## AgO$_{2}$ (space group Cccm, #66)
r2SCAN results
ΔE$_{f}$: 0.09 eV atom⁻¹

## Al4As2O9 (space group Pbam)
r2SCAN results
electronic part of the relative permittivity (ε$_{el}$): 3.36
frequency of the lowest Γ-point optical mode: 134 cm⁻¹
frequency of the highest optical mode at the Γ point (LO–TO splitting included): 1028 cm⁻¹
average frequency of the IR-active modes: 362 cm⁻¹

## LiCl3·2H2O (space group P2/m)
HSE06 results
calculated min. direct gap: 3.85 eV

## TaIO5 (space group Pma2)
r2SCAN results
ΔE$_{f}$: -1.61 eV atom⁻¹

## NbOBr$_{2}$ (niobium oxydibromide) (space group C2, #5), gap: HSE06, wavelength: 473, thickness: 500
an independent-particle absorption spectrum (r2SCAN+D4, shifted to HSE06's gap) results
calculated optical absorption edge minus bandgap: 0.31 eV
linear absorption coefficient at a wavelength of 473 nm: 0.48 per μm
photovoltaic efficiency limit for an absorber thickness of 500 nm: 12.0 %

## KLuF4 (space group Pmma)
r2SCAN results
ΔE$_{f}$: -3.92 eV atom⁻¹

## Na2Tl (space group P-3m1)
r2SCAN results
ρ: 4.42 g/cc
cohesive energy per atom: 1.46 eV atom⁻¹
D(E$_{F}$): 0.47 per eV per atom

## Li3PdHF2 (space group R3m)
r2SCAN results
decomposition energy (negative if stable): 67 meV/atom
D(E$_{F}$): 0.09 per eV per atom